Calculated properties

free-standing rs-ZnO(110) (bulk space group Fm-3m, thickness of 16 cation layers), bare by r²SCAN+rVV10 (remark: not checked against measurements; the k-mesh can miss a band edge) -> electron affinity E_vac − E_C (bulk E_C, avg. of both faces) 4.08 eV
reaction of MoCl4 with CH3OH to form Mo(CH3O)Cl3 and HCl in the gas phase by ωB97M-V//ωB97X-D3(BJ) (remark: this method missed its lab check on transition metals' reaction enthalpies) -> ΔH_rxn at 298 K 8.7 kJ/mol, Gibbs free energy of reaction at 100 °C and 1 bar 7.1 kJ/mol, Gibbs free energy of reaction at 200 °C and 1 bar 7.1 kJ/mol, Gibbs free energy of reaction at 300 °C and 1 bar 7.0 kJ/mol, Gibbs free energy of reaction at 400 °C and 1 bar 6.8 kJ/mol
gas-phase reaction Ge(tBu)4 → GeH(tBu)3 + Me2C=CH2 by transition-state theory on PBE0-D3(BJ) (remark: not checked against measurements) -> log10(k∞/s⁻¹) at 200 °C -26.2, log10(k∞/s⁻¹) at 300 °C -19.0, log10(k∞/s⁻¹) at 400 °C -14.0
gaseous Ru(cod)(C6H4F2) (C6H4F2 has SMILES Fc1ccc(F)cc1), from the crystal with space group P212121, 4 formula units per primitive cell by rev-vdW-DF2 -> dipole moment magnitude 0.87 D, Ru-C bond length (avg.) 2.205 Å
the gas-phase reaction WF4 + SiH4 → WHF3 + SiH3F by ωB97M(2)//PBE0-D3(BJ) (remark: not checked against measurements; the products need a change of spin; oxidative addition wasn't searched) -> one-step enthalpic barrier at 298 K, measured from the isolated reactants 60.2 kJ/mol
alpha-Al2O3, ruthenium substituting for aluminum, net spin 1 μB at charge -2 and 2 μB at charge -3, in a metastable form at charge -2 by HSE06 + one-dimensional multiphonon theory (remark: one charge is never the lowest (negative U); the carrier changes its orbital on the way; other routes probably dominate; such values missed their lab check badly, and real capture can be far faster) -> direct NMP electron capture cross section, 300 K, charge state -2 2.2e-24 cm², direct NMP electron capture cross section, 450 K, charge state -2 2.7e-23 cm², direct multiphonon rate coefficient for electron capture at room temperature into the defect with initial charge q = -2 4.1e-17 cm³/s, apparent activation energy for thermally activated electron capture, from σ_n(T) near 300 K, capture at charge -2 0.18 eV
β-Si3N4(0001) slab terminated by 6.0 NH2 and 6.0 NH per square nanometer of surface, C atom (in C4H15HfN4; bonded to 3 H and N; one of 4 alike) of the adsorbed product of the step N-Hf(NMe2)3* + N2H4 → N-Hf(NMe2)2(NHNH2)* + HNMe2 (earlier: Hf(NMe2)4 binds at N-H and loses NMe2 as HNMe2), coverage 0.67 per nm² by r²SCAN ΔSCF on r²SCAN+rVV10 geometries (remark: its lab check passed, but had no case like this; the product may have lower forms) -> C 1s core-level binding energy (CLBE, from the surface's pre-adsorption vacuum level, aligned to one measured peak) 289.23 eV
neutral Tc atom interacting with a neutral Ba atom in vacuum, lowest electronic state found, classical scattering by the repulsive part of the potential, Ba striking Tc at rest, by laboratory energy by scalar-relativistic r²SCAN (remark: not checked against measurements) -> nuclear stopping cross-section S_n(E) at E = 240 eV 619 eV Å², nuclear stopping cross-section S_n(E) at E = 721 eV 1220 eV Å², nuclear stopping cross-section S_n(E) at E = 2403 eV 2300 eV Å², nuclear stopping cross-section S_n(E) at E = 7208 eV 3740 eV Å²
gas-phase reaction ZnH(OH) → Zn(OH) + H by PBE0-D3(BJ) -> length of the Zn-H bond to the dissociating ligand before dissociation 1.496 Å, Σ(Wiberg-Mayer bond orders) to the leaving ligand 0.68, reciprocal of the compliance constant of the bond that breaks 244 N/m, q_Bader(LG), reactant (LG = leaving group) -0.30 e, vertical bond dissociation energy, electronic energy only 342 kJ/mol
Si(100)-(2×1), with one NH2 and one H on each dimer, and every NH2 on the same side of the row, etch step (*Si)2(*SiH)Si(NH2) + HF(g) → (*Si)2(*SiH)SiF + NH3(g) (HF replacing NH2), 1.18 nm² cell by transition-state theory on RPBE//r²SCAN+rVV10 (remark: r2SCAN+rVV10 missed its lab check on barriers) -> log₁₀[r(1 Torr, 25 °C)/s⁻¹] for reaction from the gas phase (r per free site) -0.4, log₁₀[r(1 Torr, 250 °C)/s⁻¹] for reaction from the gas phase (r per free site) 0.6, log₁₀[r(1 Torr, 600 °C)/s⁻¹] for reaction from the gas phase (r per free site) 1.2, log10 of the rate constant in s⁻¹ for reaction from the adsorbed state at 25 °C 2.7, log10 of the rate constant in s⁻¹ for reaction from the adsorbed state at 250 °C 6.9, log10 of the rate constant in s⁻¹ for reaction from the adsorbed state at 600 °C 9.1
beta-SiC, nitrogen interstitial, 3C polytype, charge +2, spin 1/2, about C2v symmetry, nucleus: Si with 4 C at 1.84 to 1.89 Å, 2.65 Å from the atom with the most spin, mean of 2 alike by PBEsol on HSE06 geometries -> spin density integrated over the atom's Voronoi cell 0.057 electrons
elementary step CNH2* → NH2* + C* on the Ru/Si-terminated (110) surface of RuSi in the CsCl structure by rev-vdW-DF2 (remark: not checked against measurements) -> ΔE_r (each adsorbed species calculated separately) 0.41 eV